Computed values

monoclinic Na<sub>2</sub>PaNpO<sub>6</sub> in #14 by HSE06 => calculated bandgap 3.11 eV
monoclinic Ba<sub>3</sub>BiRu<sub>2</sub>O<sub>9</sub> in #15 by HSE06 => calculated bandgap 1.76 eV
cubic Li<sub>2</sub>PdSb in #216 by r²SCAN => calculated bandgap 0.00 eV
orthorhombic CaNi<sub>2</sub>PH in #63 by HSE06 => calculated bandgap 0.00 eV
L12 CrPd3 in Pm-3m by r²SCAN => calculated bandgap 0.00 eV
monoclinic C<sub>18</sub>H<sub>13</sub>BrO<sub>2</sub>S in #4 by HSE06 => calculated bandgap 2.71 eV
orthorhombic NiTa<sub>2</sub>O<sub>6</sub> in #60 by r2SCAN+U => calculated bandgap 3.63 eV
monoclinic Cu<sub>2</sub>MgSiTeSe<sub>3</sub> in #8 by HSE06 => calculated bandgap 1.78 eV